Simulation summary

| crystal | symmetry | case | method | remark | E_form [eV] |
|---|---|---|---|---|---|
| InGa5P2As4 | Cm, No. 8 | neutral Ga vacancy (V_{Ga}) (site 4 of 5), 36-atom cell, chemical potentials of the pure elements | HSE | doubtful: it includes the strain energy of another functional's geometry | 4.46 |
| MgTi3C (magnesium titanium carbide) | Pm-3m, No. 221 | neutral Mg-on-Ti antisite (Mg_{Ti}), 40-atom cell, chemical potentials of the pure elements | GGA-PBEsol | - | 1.41 |